DFT results

When the dissociation of adsorbed Hf(NH)F3 into adsorbed HfNF3 and H on the Hf/N-terminated HfN(100) surface is calculated with RPBE//rev-vdW-DF2 (remark: the barrier may be too low, as DFT didn't follow the whole path), the activation barrier from the adsorbed reactant is 1.25 eV.
When interstitial C near the interface of nitrided SiO2 on the polar faces of 4H-SiC (0.6 Å into the amorphous SiO2 from interface 2, the C face, (000-1), of 4H-SiC against nitrided SiO2, bonded to 2 C at charge +2, bonded to 1 C + 3 Si at charge -2) is calculated with r2SCAN meta-GGA (remark: one site in one model; includes a wider rearrangement of the stack; its rebonding leaves an atom further out short of a bond; the defect moves or rebonds away from this site; not converged with the cell's size; the same calculation in HSE06 missed its lab check), the transition level above valence band of 4H-SiC (+1/0) is 0.99 eV.
We ran DFT (PBEsol) on the band of the Si-O stretch of OH bonded to Si (mixed with the bend of OH bonded to Si; motion of the slab's own bonds; the higher in wavenumber of 2 such; 2 modes per cell) at the reacting site before the step O-H* + Hf(MeCp)2Me(OMe) → O-Hf(MeCp)2Me* + MeOH on OH-terminated α-cristobalite SiO$_{2}$(101) with 4.9 single Si-OH groups per nm² (1.6 nm² cell) (remark: such values missed their lab check in r2SCAN+rVV10) and found that its harmonic wavenumber (intensity-weighted mean) is 949 cm-1.
We ran RPBE on bulk diffusion of Zr in Cu (remark: the same calculation in r2SCAN missed its lab check) and found that its activation energy including any defect formation is 1.38 eV.
We ran r2SCAN+rVV10 on a vacuum-separated ZrO$_{2}$ (101) slab containing 6 cation planes and constructed from the tetragonal structure (space group P42/nmc) (indexed on a 3.6 × 3.6 × 5.2 Å cell, bare, doped with 1 Mg for Zr and 1 O vacancy per 45 Å² cell, dopants in the outermost cation layer) (remark: this method missed its lab check; the doped film is only metastable with the dopants in the middle; includes a rearrangement of a face with the dopants in the middle) and found that its segregation energy from the film's middle (negative if favorable) is -1.096 eV per Mg.
When an O atom (bonded to 3 Zn; 3.62 Å from the defect) at an O vacancy (charge 0; the missing O was bonded to 2 In and 1 Zn; nearest metals In at 1.7 Å, In at 2.2 Å, Zn at 2.4 Å, In at 3.0 Å and In at 3.1 Å) in amorphous indium gallium zinc oxide with an atomic ratio of In:Ga:Zn = 2:1:3 is calculated with r2SCAN meta-GGA (remark: such values missed their lab check; a learned potential made the glass), the quadrupole coupling C_Q of ¹⁷O is 5.00 MHz and the field-gradient asymmetry η is 0.51.
We ran LDA on rescaled PBEsol geometries on the open step edge parallel to [11-2] between (111) terraces of CoSi$_{2}$ (cobalt silicide) (fluorite structure, unreconstructed, terrace ending in a whole Si-Co-Si layer, one layer high, from the vicinal (597) surface with terraces 13.2 Å wide, third lowest-energy edge termination in PBEsol at midway chemical potentials, whose least coordinated atom is Co with 4 neighbours, with 1 fewer Si atom per period than the crystal and its terraces would have) (remark: such dipoles came out smaller than the few measured ones) and found that its step dipole moment per period (positive if it lowers the work function) is 0.659 D.
When SiMe3(NHSiMe3) adsorbed on chlorinated monoclinic HfO2(-111), with 2.3 terminal Cl and 6.9 bridging Cl per nm² (coverage 0.76 per nm², intact) is calculated with r2SCAN+rVV10, the deformation energy of the surface is 0.01 eV, the deformation energy of the adsorbate is 0.05 eV, the interaction energy of the deformed adsorbate and surface is -0.62 eV and the nonlocal dispersion term of the adsorption energy is -0.48 eV.
We ran rev-vdW-DF2 on NH2NH adsorbed on Ru(0001) precovered with 1.9 (MeCp) per nm² (1.59 nm² cell) and found that its net Bader charge on the adsorbate is -0.32 e, its work function change on adsorption is -0.31 eV and its highest harmonic wavenumber of the adsorbate is 3330 cm-1.
When Co substituting for Ni at the Σ5 (310)[001] symmetric tilt grain boundary in fluorite NiSi2 (substituting on the most open Ni site, one solute atom per 0.92 nm²) is calculated with r2SCAN meta-GGA (remark: not checked against measurements), the segregation energy from a substitutional site in bulk NiSi2 (negative if bound) is 0.54 eV.
When H in a subsurface interstitial site of stepped Rh(211) (1.4 H atoms/nm², most stable site 2.15 to 4.3 Å deep) is calculated with BEEF-vdW on rescaled rev-vdW-DF2 geometries (remark: the same calculation in rev-vdW-DF2 missed its lab check on pure metals), the energy relative to H on the surface is 0.85 eV.
When a near-interface V_Al in a pseudomorphic Al$_{0.5}$Ga$_{0.5}$N/GaN(0001) heterostructure (1.0 Å into the Al0.5Ga0.5N from interface 2, the N face, (000-1), of GaN against Al0.5Ga0.5N, at a site bonded to 4 N, Fermi level at the VBM of GaN, against fcc Al) is calculated with HSE06 hybrid DFT (remark: one site in one model; the defect moves or rebonds away from this site; not converged with the cell's size; a hybrid's energy for a metal is a doubtful reference; not checked against measurements), the formation energy (charge +4) is 7.45 eV and the formation energy (charge +3) is 7.42 eV.
We ran r2SCAN+rVV10 on a parallel bilayer of H-WTe2 on HfS2 with its upper layer shifted 1/6 of the cell's long diagonal from AbC CaC stacking (sites lettered from the bottom, anions in capitals, strained to a common lattice, AbC AbA is at 1/3) (remark: not checked against measurements; rough, as the gap is nearly or fully closed) and found that its energy relative to AbC AbA stacking is 46.01 meV per unit cell, its interlayer spacing between the facing atomic planes is 3.628 Å and its electrostatic potential step (vacuum above minus below) is 290.2 mV.
When the elementary step Al(N(CH$_{3}$)$_{2}$)2I(ads) → Al(N(CH$_{3}$)$_{2}$)2(ads) + I(ads) on η2-CuAl(001) with Al/Cu termination, axes ordered b < c < a is calculated with optB88-vdW//rev-vdW-DF2 (remark: the same calculation in rev-vdW-DF2 missed its lab check), the activation barrier from the adsorbed reactant is 0.70 eV and the energy of the transition state relative to the gas-phase reactant is -2.74 eV.
We ran r2SCAN+rVV10 on an N atom (in C5H16NSi, which has no bond to the surface; bonded to H, 2 C and Si; donating an H bond to O) of reacted SiMe3(NMe2) (turned into C5H16NSi (with H from the slab, with no bond to the surface)) on a-Ta$_{2}$O$_{5}$ functionalized with OH at 4.7 groups/nm² (coverage 0.79 per nm²) (remark: one small patch, and a learned potential made the glass; the surface is metastable, as it has a lower form; other products may be lower) and found that its bond length N-H is 1.08 Å, its shortest bond length N-C is 1.48 Å, its longest bond length N-C is 1.49 Å, its bond length N-Si is 1.85 Å, its hydrogen-bond length from H to its acceptor (donated to O) is 1.53 Å and its height above the adsorbate-free surface's top heavy atom is 0.5 Å.
We ran ωB97X-D3(BJ) on the gas-phase oxygen transfer IrCl(CO)2 + N2O → IrOCl(CO)2 + N2 and found that its activation entropy at 298 K and 1 bar (from separated reactants, singlet path) is -136.6 J/(mol K) and its zero-point contribution to the activation enthalpy (from separated reactants, singlet path) is -6.1 kJ/mol.
We ran rev-vdW-DF2//r2SCAN+rVV10 on the reaction Sn(OH)3* + F* + H2O(g) → Sn(OH)4* + HF(g) at a top Sn atom (originally bonded to 6 F) on SnF4(001) (1.65 nm² cell) (remark: not checked against measurements; a state is an ion pair, not a neutral adsorbed molecule) and found that its reaction energy of the ligand's uptake is -0.12 eV.
When the complex formed by Mg incorporated on the Ga sublattice and Hf incorporated on the Ga sublattice in monoclinic Ga$_{2}$O$_{3}$ (charge +1, spin 1/2, on the Ga site with 6 O at a mean 2.00 Å and the Ga site with 6 O at a mean 2.00 Å, about C1 symmetry, nucleus: Ga with 4 O at 1.81 to 1.92 Å, 1.92 Å from the atom with the most spin) is calculated with PBEsol on HSE06 geometries, the quadrupole coupling eQVzz/h of ⁶⁹Ga is 25.2 MHz and the net spin on the atom (in its Voronoi cell) is -0.003 electrons.
When near-interfacial indium vacancy in the Al$_{2}$O$_{3}$/In$_{0.5}$Ga$_{0.5}$As(110) system (2.6 Å into the In0.5Ga0.5As from interface 2, the lower (110) face of In0.5Ga0.5As against Al2O3, at a site bonded to 4 As) is calculated with TASK (remark: one site in one model; the defect moves or rebonds away from this site; includes a wider rearrangement of the stack; the same calculation in HSE06 missed its lab check), the effective correlation energy U (charge +1) is 1.30 eV.
When a Zn atom (bonded to 5 O; to 4 O without the defect; 2.46 Å from the defect) at interstitial H (charge -1; as a hydroxyl; nearest metals Zn at 2.5 Å, In at 2.6 Å, In at 2.8 Å, In at 2.9 Å and In at 3.3 Å) in amorphous In-Ga-Zn oxide (In:Ga:Zn = 10:1:1) is calculated with r2SCAN meta-GGA (remark: not checked against measurements; a learned potential made the glass; it may ionize in a larger cell; metals trap two of the electrons, and in HSE06 such forms are almost never as stable as charge +1; without the cell's charged background, about 0.2 eV higher per unit of positive charge; with the core hole its sign may differ), the initial-state Zn 1s binding-energy shift (relative to its element's mean in the defect-free film) is 0.01 eV and the initial-state Zn 1s binding-energy shift (relative to the same atom without the defect) is -0.05 eV.
When an O atom (bonded to 3 In and 1 Zn; 3.21 Å from the defect) at an O vacancy (charge 0; the missing O was bonded to 1 In, 1 Ga and 1 Zn; nearest metals Ga at 1.6 Å, Zn at 1.6 Å, In at 1.9 Å, Ga at 3.5 Å and Ga at 3.6 Å) in a-InGaZnO$_{4}$ (cooling rate 3 K/ps) is calculated with r2SCAN meta-GGA (remark: not checked against measurements; a learned potential made the glass; with the core hole its sign may differ), the initial-state O 1s binding-energy shift (relative to its element's mean in the defect-free film) is -0.15 eV and the initial-state O 1s binding-energy shift (relative to the same atom without the defect) is -0.16 eV.
When Ga and Gd co-doped wurtzite AlN (16.7% and 16.7% of cation sites, respectively) (stress-free, one quasi-random Al32Ga8Gd8N48 cell, uniform polarization reversal through the layered hexagonal structure) is calculated with DFT (PBEsol) (remark: the same calculation in r2SCAN+rVV10 missed its lab check; real films switch at far lower fields), the intrinsic coercive field from the path's steepest slope (forward) is 28.7 MV/cm and the intrinsic coercive field from the path's steepest slope (backward) is 29.0 MV/cm.
We ran rev-vdW-DF2 on the reaction AlH2(Cp)* → AlH(Cp)* + H* on Al-terminated NiAl(100) (remark: this method missed its lab check; an adsorbate's ring lies on the surface, and has nearly left its metal) and found that its activation barrier from the adsorbed reactant is 0.67 eV.
We ran r2SCAN+rVV10 on a substrate-free HfO$_{2}$ film 6 cation layers thick, cut parallel to the (001) plane of the monoclinic P21/c crystal (2×1 cell, bare, doped with 2 Dy for Hf and 1 O vacancy per 53 Å² cell, dopants in the outermost cation layer) (remark: not checked against measurements; the k-mesh can miss a band edge; 4f levels left out) and found that its ionisation energy (face near the dopants) is 6.69 eV, its ionisation energy (far face) is 7.33 eV, its electron affinity (face near the dopants) is 2.67 eV, its electron affinity (far face) is 3.32 eV and its calculated band gap (counting any surface states) is 4.02 eV.